Simulation summary

Task: estimate the ωB97M-V/SMD//B3LYP-D4 with no outer waters result for the aqueous species LaCl2(H2O)7⁺ (capped square antiprismatic, singlet).
Answer: partial charge on La from IAO population analysis 1.52 e, average net charge per Cl ligand from IAO population analysis -0.68 e, IAO charge per coordinated H2O (avg.) 0.12 e and IAO charge on the most positive H 0.426 e

Task: estimate the ωB97M-V/SMD//B3LYP-D4 with no outer waters result for the aqueous species La(HO2)2(H2O)5⁺ (distorted tricapped trigonal prismatic, singlet, ligand bound by 2 O and 2 OH, protonated at coordinated O ×2; ligand, in any protonation state: peroxide).
Answer: partial charge on La from IAO population analysis 1.67 e, IAO ligand charge q(HO2), mean per ligand -0.63 e, IAO charge per coordinated H2O (avg.) 0.12 e and IAO charge on the most positive H 0.426 e

Task: estimate the ωB97M-V/SMD//B3LYP-D4 with no outer waters result for aqueous [LaF3(H2O)5] (distorted dodecahedral, singlet).
Answer: partial charge on La from IAO population analysis 1.69 e, average net charge per F ligand from IAO population analysis -0.70 e, IAO charge per coordinated H2O (avg.) 0.08 e and IAO charge on the most positive H 0.425 e

Q: What does ωB97M-V/SMD//B3LYP-D4 with no outer waters give for [LaF(H2O)8]²⁺ in aqueous solution (capped square antiprismatic, singlet)?
A: The partial charge on La from IAO population analysis is 1.72 e, the intrinsic atomic orbital (IAO) partial charge of the F ligand is -0.69 e, the IAO charge per coordinated H2O (avg.) is 0.12 e and the IAO charge on the most positive H is 0.426 e.